First-principles data

When Mg4BiSbP2O12 in Amm2 is calculated with DFT-PBEsol, the computed band gap Eg is 3.41 eV.
When In replacing Hg (InHg) in KHgC2N2I in Cmcm, #63 (1 in 6) is calculated with DFT-HSE06 (remark: doubtful: it includes the strain energy of another functional's geometry), the ΔE_sub is 1.23 eV.